| compound | symmetry | case | theory | remark | result |
|---|---|---|---|---|---|
| Cr3Si-type PtTa3 | - | Cu substitutional on Pt (Cu_{Pt}), 1 in 8 | PET-OMat-S (machine-learned potential) | - | substitution energy 2.31 eV |
| hexagonal Ni3Mg2P (10-10) surface | P6_3/mmc | 4.2 Å film | PBEsol | - | density of states within about 0.2 eV of the Fermi level 0.731 states/eV per atom |
| Cd7HgS4Se4 | P1 | neutral Cd vacancy (site 2 of 7), 32-atom cell, from the pure elements | PBEsol | - | formation energy 3.65 eV |
| triclinic Cu2MgP2O8 | P1 | neutral vacancy on the Cu sublattice (V_{Cu}) (site 2 of 2), 26-atom cell, from the pure elements | r2SCAN+D4 | doubtful: it includes the strain energy of another functional's geometry | formation energy 3.98 eV |
| tetragonal PdTi (110) surface | P4/mmm | 15.8 Å film | PBEsol | - | density of states within about 0.2 eV of the Fermi level 1.337 states/eV per atom |
| tetragonal Zn4HfSc3 | P4/mmm | - | LDA | - | density of states within about 0.4 eV of the Fermi level 0.824 states/eV per atom |
| orthorhombic Cu4Ag5 | Fmm2 | - | HSE06 | - | density of states within about 0.2 eV of the Fermi level 0.211 states/eV per atom |
| Mg14AlSn | P312 | - | r²SCAN | - | lattice constant a 6.362 Å; lattice constant c 10.07 Å |
| orthorhombic Si2CGe | Pmm2 | - | r²SCAN | - | lattice constant a 3.467 Å; lattice constant b 3.477 Å; lattice constant c 15.01 Å |
| tetragonal Al5Co4Ta (101) surface | P4/mmm | 5.6 Å film | LDA | - | density of states within about 0.2 eV of the Fermi level 0.831 states/eV per atom |
| trigonal Zn7MgS7Se | P3m1 | neutral vacancy on the S sublattice (V_{S}) (site 7 of 7), 48-atom cell, from the pure elements | PBEsol+D3(BJ) | doubtful: it includes the strain energy of another functional's geometry | formation energy 4.43 eV |
| Ni4Rh3 | - | slab model of the (001) surface, about 12 Å thick ({100} on the underlying cubic axes), with Ir for the outermost Rh | HSE06 | doubtful | work function 5.30 eV |
| monoclinic InTl5Au6Ba2 | Pm | - | r2SCAN+D3(BJ)-ATM | - | density of states within about 0.4 eV of the Fermi level 0.375 states/eV per atom; energy of mixing from BaAu3In3 and BaAu3Tl3 in the Pmmn structure 0.765 meV/atom |
| MnFe2Si | Fm-3m | Re substituting for Mn, 1 in 8 | BEEF-vdW | - | density of states within about 0.4 eV of the Fermi level 0.835 states/eV per atom; spin polarisation near the Fermi level 78.27 %; net spin moment of the cell 23.9 μB; largest spin moment on one atom 2.518 μB |
| orthorhombic NiLa3Si3 | Imm2 | - | EV93 | - | density of states within about 0.2 eV of the Fermi level 0.803 states/eV per atom |
| trigonal Al2Ga3BAs6 | P3m1 | Ge substitutional on Al (Ge_{Al}) (site 1 of 2), 1 in 6 | PBEsol | - | substitution energy 1.50 eV |
| rhombohedral GaZnAsS (11-20) surface | R3m | 9.8 Å film | r²SCAN | - | ionization energy 5.64 eV |
| orthorhombic W4MoTa3B4 | Amm2 | - | HSE06 | doubtful: it includes the strain energy of another functional's geometry | formation energy -0.47 eV/atom |
| tetragonal SnZr2 (100) surface | I4/mmm | 9.3 Å film | PBEsol | - | surface energy 1.92 J/m2 |
| hexagonal Al4Ag6Y | P-6m2 | Cd substitutional on Ag (Cd_{Ag}) (11-fold site), 1 in 18 | PBEsol | - | substitution energy 0.25 eV |
| SiN2 | Pa-3 | (110) surface, 7.9 Å film | HSE06 | - | calculated band gap 1.75 eV |
| rhombohedral AlZnPdBa (11-20) surface | R3m | 8.7 Å film | HSE06 | - | work function 2.57 eV |
| tetragonal Mo2V | I4/mmm | neutral H interstitial defect (H_{i}), 27-atom cell, Mo-rich | r²SCAN | - | formation energy 0.12 eV |
| PrCu2Si2 | I4/mmm | - | r²SCAN | - | formation energy -0.64 eV/atom |